an extra Rh atom in amorphous Ga2O3, charge +1, Fermi level at mid-gap, mean over cells' lowest sites
functional: PBEsol on r²SCAN geometries
remark: not checked against measurements; a learned potential made the glass
incorporation energy with respect to bulk Rh: 0.84 eV
insertion energy relative to an isolated Rh atom: -5.83 eV

molybdenum phosphide (MoP) (space group P$\bar{6}$m2, No. 187), N at an interstitial site, lowest-energy site, N coordinated by 1 P and 3 Mo, host P atoms pushed off their lattice sites, referenced to N$_2$ gas
functional: r²SCAN+rVV10 on rescaled r²SCAN geometries
remark: not checked against measurements
solution energy without ZPE correction: 2.45 eV
dissolution energy with r2SCAN zero-point correction: 2.50 eV

titanium silicon carbide (Ti$_3$SiC$_2$) (space group P6$_3$/mmc, No. 194), Ta replacing Si
functional: PBEsol on r²SCAN geometries
remark: not checked against measurements
solution energy of Ta relative to bulk Ta and bulk Si: 2.10 eV

Ti5Si3 (space group P63/mcm), Cl trapped at a vacancy of Ti, the lowest of the inequivalent Ti sites, Cl next to 5 Ti, including the vacancy's formation, Cl taken from HCl with release of H2, removed Ti referred to the pure element
functional: r²SCAN+rVV10 on rescaled r²SCAN geometries
remark: not checked against measurements; a site further from the vacancy may bind it more
solution energy without ZPE correction: 1.96 eV
dissolution energy with r2SCAN zero-point correction: 1.96 eV

niobium nitride (NbN) (space group P$\bar{6}$m2, No. 187), Ir replacing Nb, rich limits from the elemental reference phases or the onset of spontaneous vacancy formation, neglecting secondary compound phases
functional: optB86b-vdW on r²SCAN geometries
remark: not checked against measurements
heat of solution of bulk iridium at the Nb-rich limit: 4.59 eV
heat of solution of bulk iridium at the N-rich limit: 1.92 eV

niobium trialuminide (NbAl$_3$) (space group I4/mmm, No. 139), Ge replacing Al, energetically preferred site among the inequivalent ones
functional: PBEsol on r²SCAN geometries
remark: not checked against measurements
solution energy of Ge relative to bulk Ge and bulk Al: 0.27 eV

Ta$_4$N$_3$ (space group I4/mmm, No. 139), Cu replacing N, NaCl-type lattice with ordered vacancies, most favourable of the nonequivalent sites
functional: r2SCAN
remark: not checked against measurements; the ideal crystal is unstable in this method
heat of solution of copper (references: bulk Cu, N$_2$): 5.63 eV

RhSi (space group Pnma), interstitial Co
functional: PBEsol on r²SCAN geometries
remark: not checked against measurements
E$_{sol}$(Co) vs. bulk Co: 1.63 eV

Al interstitial in a-GeS$_2$, +3 charge state, Fermi level at the middle of the gap, averaged over supercells using the most stable site in each
functional: HSE06 on r²SCAN geometries
remark: not checked against measurements; a learned potential made the glass; the guest binds to a flaw of the glass in some cells
insertion energy relative to an isolated Al atom: -2.75 eV

Ta$_4$N$_5$ (space group I4/m, No. 87), Pt replacing Ta
functional: r2SCAN
remark: not checked against measurements
solution energy of Pt relative to bulk Pt and bulk Ta: 5.17 eV

TiTaN$_2$ (space group I4$_1$/amd, No. 141), Mg replacing Ta, alloy with an ordered atomic arrangement
functional: r2SCAN
remark: not checked against measurements
solution energy of Mg relative to bulk Mg and bulk Ta: -0.98 eV

VN (space group P-6m2), Ni on V's site, rich limits set by the pure elements or spontaneous vacancies, ignoring other compounds
functional: RPBE on r²SCAN geometries
remark: not checked against measurements
heat of solution of bulk nickel at the V-rich limit: 3.73 eV
heat of solution of bulk nickel at the N-rich limit: 1.79 eV

Nb$_4$N$_3$ (space group I4/mmm, No. 139), Re replacing Nb, energetically preferred site among the inequivalent ones
functional: optB86b-vdW on r²SCAN geometries
remark: not checked against measurements
solution energy of Re relative to bulk Re and bulk Nb: 2.08 eV

ZrC (space group Fm-3m), Sb on C's site
functional: PBEsol on r²SCAN geometries
remark: not checked against measurements
heat of solution of antimony (references: bulk Sb, diamond-phase carbon): 4.94 eV

an extra Nb atom in amorphous Ru72B28, relaxed from the largest voids, mean over sites
functional: RPBE on r²SCAN geometries
remark: not checked against measurements; a learned potential made the glass
incorporation energy with respect to bulk Nb: -0.33 eV

cobalt disilicide (CoSi$_2$) (space group Fm$\bar{3}$m, No. 225), Be replacing Co
functional: optB86b-vdW on r²SCAN geometries
remark: not checked against measurements
solution energy of Be relative to bulk Be and bulk Co: 1.41 eV

HfB2 (space group P6/mmm), interstitial Ag
functional: optB86b-vdW on r²SCAN geometries
remark: not checked against measurements; may not be converged with the cell's size; it pushes an atom of B off its site
E$_{sol}$(Ag) vs. bulk Ag: 10.46 eV

extra Ti atom in fluorosilicate glass (SiOF) with 7% F, +3 charge state, Fermi level at the middle of the gap, averaged over supercells using the most stable site in each
functional: HSE06 on r²SCAN geometries
remark: not checked against measurements; the glass is a bond-switching model
insertion energy relative to an isolated Ti atom: -0.78 eV

NbB2 (space group P6/mmm), Rh on Nb's site
functional: RPBE on r²SCAN geometries
remark: not checked against measurements
solution energy of Rh relative to bulk Rh and bulk Nb: 2.28 eV

Ru interstitial in a-SrTiO$_3$, total cell charge 0, mean over cells of the lowest-energy site
functional: PBEsol on r²SCAN geometries
remark: not checked against measurements; a learned potential made the glass
incorporation energy with respect to bulk Ru: 2.55 eV
insertion energy relative to an isolated Ru atom: -5.22 eV

WN (space group Pm-3m), Cr on W's site
functional: PBEsol on r²SCAN geometries
remark: not checked against measurements
solution energy of Cr relative to bulk Cr and bulk W: 0.54 eV

niobium carbide (NbC) (space group Fm$\bar{3}$m, No. 225), Sc replacing Nb, rich limits from the elemental reference phases or the onset of spontaneous vacancy formation, neglecting secondary compound phases
functional: optB86b-vdW on r²SCAN geometries
remark: not checked against measurements
heat of solution of bulk scandium at the Nb-rich limit: -2.00 eV
heat of solution of bulk scandium at the C-rich limit: -2.13 eV

La$_2$Si$_2$O$_7$ (amorphous), one H2 molecule, lowest-energy site in one cell, centered 2.59 Å from the nearest atom of the pristine glass, shortest contact H–O 2.36 Å
functional: r²SCAN on r²SCAN+rVV10 geometries
remark: not checked against measurements; a learned potential made the glass
solution energy (relative to the free gas, negative if bound): 0.03 eV

NiAl (space group Pm-3m), La on Al's site
functional: PBEsol on r²SCAN geometries
remark: not checked against measurements
solution energy of La relative to bulk La and bulk Al: 3.71 eV

Ga interstitial in a-Ru$_{80}$P$_{20}$, atom relaxed after insertion at the largest voids, unweighted mean over sites
functional: r2SCAN
remark: not checked against measurements; a learned potential made the glass
incorporation energy with respect to bulk Ga: 0.10 eV
transition-state solution energy for the easiest hop, relative to bulk gallium: 1.16 eV

TaB2 (space group P6/mmm), Sb on Ta's site
functional: r2SCAN
remark: not checked against measurements; the ideal crystal is unstable in this method
solution energy of Sb relative to bulk Sb and bulk Ta: 7.81 eV

ruthenium aluminide (RuAl) (space group Pm$\bar{3}$m, No. 221), Ga replacing Ru
functional: optB86b-vdW on r²SCAN geometries
remark: not checked against measurements
solution energy of Ga relative to bulk Ga and bulk Ru: 0.45 eV

amorphous SnO2, one triplet O2 molecule, at one cell's lowest site, centred 2.16 Å from the nearest atom of the undisturbed glass, closest contact O to O 2.27 Å
functional: r²SCAN on r²SCAN+rVV10 geometries
remark: not checked against measurements; a learned potential made the glass; the search can miss sites where the gas takes an electron or reacts
solution energy (relative to the free gas, negative if bound): 2.03 eV

copper (Cu) (space group Fm$\bar{3}$m, No. 225), substitutional Cd dopant
functional: optB86b-vdW on r²SCAN geometries
remark: not checked against measurements
E$_{sol}$(Cd) vs. bulk Cd: 0.50 eV

an extra Rh atom in amorphous Al3O3N, charge -1, Fermi level at mid-gap, mean over cells' lowest sites
functional: DD-PBE0 on r²SCAN geometries
remark: not checked against measurements; a learned potential made the glass
insertion energy relative to an isolated Rh atom: -0.63 eV

Al interstitial in a-Ge$_2$As$_3$Se$_5$, +3 charge state, Fermi level at the middle of the gap, averaged over supercells using the most stable site in each
functional: r2SCAN
remark: not checked against measurements; a learned potential made the glass; the guest binds to a flaw of the glass in some cells
incorporation energy with respect to bulk Al: 0.58 eV
insertion energy relative to an isolated Al atom: -3.01 eV

OsAl (space group Pm-3m), Ir on Os's site
functional: RPBE on r²SCAN geometries
remark: not checked against measurements
solution energy of Ir relative to bulk Ir and bulk Os: -1.23 eV